Calculated properties

When GaSb (F-43m) with 6.25% of the Sb atoms replaced by Si (1.1×10²¹ cm⁻³) (ordered neutral dopants, r2SCAN+rVV10 lattice parameters of the pristine host, spin-orbit coupling neglected) is calculated with HSE06 on r2SCAN geometries (remark: this method missed its lab check), the rise of the absorption edge (undoped host with as many holes in rigid bands) is 0.694 eV, the optical effective mass (undoped host with as many holes in rigid bands) is 0.349 m_e and the unscreened plasma energy (undoped host with as many holes in rigid bands) is 2.08 eV.

When an O atom (neighbours Ga at 1.85 Å (which has 4 O), Zn at 2.10 Å (4 O), In at 2.22 Å (5 O), In at 2.25 Å (5 O)) in low-density a-InGaZnO4 model with ρ = 5.24 g·cm⁻³ (pristine, quenched model 7, 1 eV broadening, energies calibrated against the measured ZnO peak) is calculated with LAK with a full core hole on r2SCAN geometries (remark: such values missed their lab check; a learned potential made the glass), the onset of the O K-edge absorption (where the cross-section reaches 0.25 Mb) is 532.02 eV, the centroid of the O K-edge absorption (over 528 to 548 eV) is 538.46 eV, the peak energy of the O K-edge absorption (1st of 4 peaks) is 533.7 eV, the peak energy of the O K-edge absorption (2nd of 4 peaks) is 537.1 eV, the peak energy of the O K-edge absorption (3rd of 4 peaks) is 539.2 eV and the peak energy of the O K-edge absorption (4th of 4 peaks) is 541.5 eV.

We ran r2SCAN+rVV10 on the band of the twist of CH2 bonded to C and N (one mode per cell) at the reacting site after the step Ge-H* + Hf(NEtMe)4 → Ge-NEtMe* + HfH(NEtMe)3 on H-passivated Ge(100)-2×1 surface made up of H–Ge–Ge–H dimers (lateral cell size 1.3 nm²) (remark: the product may have lower forms) and found that its share of the named motion in the band is 70 %.

When an In atom (bonded to 5 O; 2.94 Å from the defect) at an O vacancy holding one H (charge -1; as H on metal; the missing O was bonded to 1 In and 3 Zn; nearest metals In at 1.5 Å, Zn at 1.8 Å, Zn at 1.9 Å, Zn at 2.2 Å and In at 3.3 Å) in amorphous In-Zn oxide (In:Zn = 1:3) is calculated with r2SCAN (remark: such values missed their lab check, which had only other elements; a learned potential made the glass; it may ionize in a larger cell; metals trap two of the electrons, and in HSE06 such forms are almost never as stable as charge +1), the quadrupole coupling C_Q of ¹¹⁵In is -218 MHz and the field-gradient asymmetry η is 0.53.

When a single Mn adatom on Ti(0001) under 3% of biaxial compression is calculated with r2SCAN+rVV10 (remark: this method missed its lab check on metal adatoms; the adatom is metastable, as it's lower once it enters or rearranges the surface; probably depends on the cell's size; functionals disagree on its spin; the clean slab's structure differs between functionals), the adsorption energy from the free atom (negative if bound) is -3.340 eV.

When an ordered monolayer of the thiol C18H38S (R-SH → RS* + H*, R = octadecyl, H* on a surface anion) on uncoated MgO(100) substrate is calculated with BEEF-vdW on rev-vdW-DF2 geometries (remark: this kind of calculation missed its lab check; at one density or more, protons moved, so the layer isn't quite the equation's product), the packing density with the lowest energy per molecule (out of 3.25, 3.79 and 4.55) is 3.25 molecules/nm².

When the dissociation of adsorbed SiCl4 into adsorbed SiCl3 and Cl on I-covered, Si-terminated tetragonal MoSi2(112) (5.6 I nm⁻²) (simulation cell of 1.24 nm² in the surface plane) is calculated with rev-vdW-DF2 (remark: this method missed its lab check on clean surfaces' barriers; the barrier may be too high, as the path starts above the reactants' lowest state; the surface itself rearranges; the layer rearranges into a higher form than its reference, and a lower one may exist; the search may have missed a lower arrangement of the layer; it binds differently on the clean surface), the energy of the transition state less that on the clean surface, both relative to the gas is 1.42 eV.

When an O atom (bonded to 2 Ga and 1 Zn; 3.78 Å from the defect) at interstitial H (charge -1; as a hydroxyl; nearest metals Zn at 2.3 Å, Ga at 2.6 Å, In at 2.7 Å, In at 2.7 Å and In at 2.8 Å) in amorphous oxide with a metal composition of In:Ga:Zn = 1:2:1 is calculated with LAK on r2SCAN geometries (remark: such values missed their lab check; a learned potential made the glass; metals trap two of the electrons, and in HSE06 such forms are almost never as stable as charge +1; includes a lasting rearrangement of the glass), the quadrupole coupling C_Q of ¹⁷O is 5.79 MHz.

We ran RPBE//rev-vdW-DF2 on N2* → 2 N* on Si/Ti-terminated Ti5Si3(0001) (remark: not checked against measurements; the program warned about an electronic state; an adsorbed atom has sunk below the surface) and found that its reaction energy (each species adsorbed separately) is -5.44 eV.

When an O atom (bonded to 3 In; 2.70 Å from the defect) at an O vacancy holding one H (charge -1; as H on metal; the missing O was bonded to 4 In; nearest metals In at 1.7 Å, In at 2.3 Å, In at 2.4 Å, In at 2.7 Å and In at 3.2 Å) in amorphous InGaO_x (In/Ga = 3/1) is calculated with r2SCAN (remark: such values missed their lab check; a learned potential made the glass; it may ionize in a larger cell; metals trap two of the electrons, and in HSE06 such forms are almost never as stable as charge +1), the quadrupole coupling C_Q of ¹⁷O is 4.58 MHz and the field-gradient asymmetry η is 0.09.

We ran optB88-vdW//rev-vdW-DF2 on the reaction 2 MoH2Cp2(g) + 15/16 (CH3)2NNH2(g) → Mo2N(s) + 67/16 CpH(g) + 15/16 CH4(g) + 7/8 NH3(g) (remark: this method missed its lab check, putting depositions too far uphill) and found that its electronic reaction energy is -2.07 eV, its reaction free energy with each gas at 1 bar (200 °C) is -4.51 eV, its reaction free energy with each gas at 1 bar (300 °C) is -5.02 eV and its reaction free energy with each gas at 1 bar (400 °C) is -5.51 eV.

When the reaction OC(O)CFO* → CFO* + CO2* on Ir(100) is calculated with r2SCAN+rVV10//rev-vdW-DF2 (remark: the same calculation in rev-vdW-DF2 missed its lab check), the activation barrier from the adsorbed reactant is 0.58 eV.

We ran r2SCAN on an In atom (with a share of the trapped electrons; neighbours O at 2.06, 2.17, 2.35 and 2.48 Å; nearest metal In at 2.73 Å; 4.89 Å from the defect) at interstitial H (charge -1; as a hydroxyl; nearest metals Zn at 2.6 Å, In at 2.7 Å, Ga at 2.8 Å, Zn at 2.8 Å and In at 2.8 Å) in amorphous oxide with a metal composition of In:Ga:Zn = 5:1:6 (remark: a learned potential made the glass; it may ionize in a larger cell; metals trap two of the electrons, and in HSE06 such forms are almost never as stable as charge +1) and found that its gain of s electrons in the atom's sphere (relative to the same atom without the defect) is 0.12.

When an O atom (bonded to 2 Ga and 1 Zn at 1.81 to 2.09 Å) in amorphous In-Ga-Zn oxide (In:Ga:Zn = 1:4:1) (defect-free, quenched sample 5) is calculated with HSE06 on r2SCAN geometries (remark: such values missed their lab check; a learned potential made the glass), the quadrupole coupling C_Q of ¹⁷O is 4.56 MHz.

When an Al atom (bonded to 3 O, and to O of the surface) of intact adsorbed Al(OiPr)3 on hydroxylated α-Al2O3(0001) slab carrying 15.3 bridging OH groups per square nanometer of surface (adsorbate coverage of 0.73 per nm²) is calculated with r2SCAN ΔSCF on r2SCAN+rVV10 geometries (remark: not checked against measurements), the core-level Al 2p3/2 binding-energy shift (relative to Al bonded to 3 O in gaseous Al(OiPr)3) is -1.62 eV, the initial-state part of the Al 2p3/2 shift (relative to Al bonded to 3 O in gaseous Al(OiPr)3) is -0.74 eV and the final-state (screening) part of the Al 2p3/2 shift (relative to Al bonded to 3 O in gaseous Al(OiPr)3) is -0.88 eV.

We ran PBEsol on the band of the bend of SiH bonded to Ge and two Si (2 modes per cell) at the reacting site after the step SiH2* → SiH* + H* (bridging neighbouring atoms of two dimers in one row (Ge and Ge)) on otherwise clean Si(001)-2×1 (2.4 nm² cell) (remark: not checked against measurements; the product may have lower forms; rough, from few k-points) and found that its infrared intensity (per cell, summed over both in-plane directions) is 980 km/mol.

When the band of the bend of CH bonded to two C and Pt (the 7th highest in wavenumber of 7 such; 2 modes per cell) at the reacting site after the step Pt(MeCp)Me3 → Pt(MeCp)Me2* + Me* on Ru(0001) covered by a quarter monolayer of hcp-hollow O in a (2×2) structure (lateral cell size 1.0 nm²) is calculated with r2SCAN+rVV10 (remark: such values missed their lab check in r2SCAN+rVV10; the product may have lower forms), the harmonic wavenumber of the band's lowest mode is 794 cm-1 and the harmonic wavenumber of the band's highest mode is 802 cm-1.

We ran r2SCAN on an O atom (bonded to 2 Ga and 1 Zn; 3.17 Å from the defect) at an O vacancy holding one H (charge -1; as H on metal; the missing O was bonded to 2 Ga and 1 Zn; nearest metals Ga at 1.2 Å, Ga at 1.7 Å, Zn at 2.7 Å, Ga at 3.5 Å and Zn at 3.6 Å) in amorphous GaZnO_x (Ga/Zn = 1/1) (remark: not checked against measurements; a learned potential made the glass; metals trap two of the electrons; without the cell's charged background, about 0.2 eV higher per unit of positive charge; with the core hole its sign may differ) and found that its initial-state O 1s binding-energy shift (relative to its element's mean in the defect-free film) is -0.09 eV and its initial-state O 1s binding-energy shift (relative to the same atom without the defect) is -0.16 eV.

We ran HISS on N on Si's site with added H near the interface of SiO2 on Si(001) (model 3) (0.8 Å into the amorphous SiO2 from interface 1) (remark: one site in one model; shallow levels aren't counted) and found that its stable charge across the gap of Si is 0.00 e.

We ran r2SCAN+rVV10//rev-vdW-DF2 on CH adsorbed on Si-terminated MnP-type RhSi(011) (axes b < a < c) precovered with 12.6 Si per nm² (1.58 nm² cell) (remark: the same calculation in rev-vdW-DF2 missed its lab check on clean surfaces; the search may have missed a lower arrangement of the layer) and found that its formation energy (against CH4(g) and H2(g)) is 0.02 eV and its change in adsorption energy from the clean surface (positive if weaker) is -2.04 eV.

When ClF3 on hydroxylated monoclinic HfO2(001) with 7.6 bridging OH per nm² (undissociated, 0.95 molecules/nm²) is calculated with r2SCAN+rVV10 (remark: partly dissociated, with a bond stretched by over 18%; at best metastable, as a reacted form is lower in r2SCAN+rVV10), the net Bader charge on the adsorbate is -0.29 e and the vacuum level shift on adsorption is 0.33 eV.

We ran r2SCAN+rVV10 on the removal of one surface atom as CH4(g) on 4H-SiC(000-1) with one H per top C atom, after an uptake of 6.1 H nm⁻² (lateral cell area of 0.98 nm²) (remark: not checked against measurements; a rebuilt layer, which a real surface needn't reach; an upper bound; on the hexagonally stacked one of this polytype's two terraces) and found that its removal energy (at the easiest site found, with any ligands taken from the surface) is 3.70 eV.

We ran HSE06 on r2SCAN+rVV10 geometries on an unsupported (100) thin film of fluorite-structured CeO2 (Fm-3m) with 6 cation layers (1 O per face in a 29 Å² surface unit cell, each replaced with 2 Cl) (remark: not checked against measurements; the k-mesh can miss a band edge) and found that its electron affinity (from the bulk band edge, mean of both faces) is 6.35 eV.

We ran optB86b-vdW on r2SCAN geometries on the Zn interstitial (Zn_i) in elemental tantalum (Ta) [P42/mnm] (remark: not checked against measurements) and found that its solution energy (against bulk Zn) is 2.77 eV.

When Mg on B's site next to N on B's site in h-BN [P63/mmc] (at the measured lattice, charge +2, spin 1/2, about C1 symmetry, nucleus: N with 3 B at 1.43 to 1.45 Å, 2.4 Å from the atom with the most spin) is calculated with DD-PBE0 on HSE06 geometries, the isotropic ¹⁴N hyperfine coupling a is 7.33 MHz, the axial ¹⁴N hyperfine coupling b (A∥ = a + 2b) is 2.65 MHz, the quadrupole coupling eQVzz/h of ¹⁴N is 0.26 MHz and the net spin on the atom (in its Voronoi cell) is 0.043 electrons.

When Zr at the Al position (Zr_Al) in wurtzite aluminium nitride [P63mc] (charge -1, spin 1, about C3v symmetry, nucleus: N with 3 Al at 1.85 Å and 1 Zr at 2.34 Å, 2.34 Å from the atom with the most spin) is calculated with DD-PBE0 on HSE06 geometries, the isotropic ¹⁴N hyperfine coupling a is -2.09 MHz, the axial ¹⁴N hyperfine coupling b (A∥ = a + 2b) is -0.53 MHz, the quadrupole coupling eQVzz/h of ¹⁴N is -0.07 MHz and the net spin on the atom (in its Voronoi cell) is 0.066 electrons.

We ran HISS on an O vacancy near the interface of HfO2/SiO2 on Si(001) (model 2) (1.6 Å inside a-SiO2, from interface 3, the second interface of SiO2 with HfO2, site with 1 Hf + 2 Si neighbours) (remark: one site in one model; a metastable level in HSE06; the defect moves or rebonds away from this site; not converged with the cell's size; the same calculation in HSE06 missed its lab check) and found that its transition level above valence band of Si (+2/+1) is 1.26 eV.

When N at the S position (N_S) in zinc-blende ZnS (defect charge of -1) is calculated with r2SCAN (remark: such values missed their lab check, which had only other elements), the initial-state Zn 2p binding-energy shift from the perfect crystal (mean over 4 atoms 2.0 Å from the defect's centre) is -0.94 eV and the initial-state S 2p binding-energy shift from the perfect crystal (mean over 11 atoms 3.7 Å from the defect's centre) is -0.46 eV.

When the gas-phase reaction SiBr4 + PH3 → PH2SiBr3 + HBr is calculated with transition-state theory with Eckart tunneling on PW6B95-D3(BJ)//ωB97X-D3(BJ) (remark: the same calculation in ωB97M-V missed its lab check on rates), the log10 of the rate constant in cm³ molecule⁻¹ s⁻¹ (100 °C, high-pressure limit) is -32.8, the log10 of the rate constant in cm³ molecule⁻¹ s⁻¹ (200 °C, high-pressure limit) is -28.6, the log10 of the rate constant in cm³ molecule⁻¹ s⁻¹ (300 °C, high-pressure limit) is -25.9 and the log10 of the rate constant in cm³ molecule⁻¹ s⁻¹ (400 °C, high-pressure limit) is -24.0.

When a surface O atom (bonded to 3 Zr, and to Mo of the adsorbate; 0.7 Å below the adsorbate-free surface's top heavy atom) beside intact adsorbed MoOCl4 on hydroxylated monoclinic ZrO2(-111), with 4.5 bridging OH per nm² (coverage 0.75 per nm²) is calculated with HSE06 ΔSCF on r2SCAN+rVV10 geometries (remark: its lab check passed, but had no case like this; a bond of the surface opens), the core-level O 1s binding energy (from the vacuum level of the adsorbate-free surface, calibrated to one measured line) is 535.10 eV and the core-level O 1s binding-energy shift (relative to the substrate's own line) is 0.47 eV.

When a near-interface Si dangling bond backed by three Si, HfO2 on Si(001) (0.6 Å into the Si from interface 1, the upper (001) face of Si against HfO2, total charge 0, reaction: Si-H + NH3 → Si-NH2 + H2) is calculated with r2SCAN (remark: one path at one site in one model; the bonds that change differ from those named; not checked against measurements), the energy of the initial state relative to the neutral passivated site alone and NH3 in the gas is 0.72 eV, the energy of the transition state relative to the neutral passivated site alone and NH3 in the gas is 1.07 eV and the energy of the final state relative to the neutral passivated site alone and NH3 in the gas is 0.52 eV.

We ran r2SCAN+rVV10 on the band of the symmetric Si-Cl stretch of Cl bonded to Si (one mode per cell) at the reacting site after the step O-H* + SiHCl3 → O-SiHCl2* + HCl on amorphous SiO2 with 4.1 OH per nm² (1.5 nm² cell) (remark: one small patch, and a learned potential made the glass; the product may have lower forms) and found that its mean length of the stretching bonds is 2.050 Å and its Cartesian force constant between the bond's two atoms (along the bond) is 14.4 eV/Å².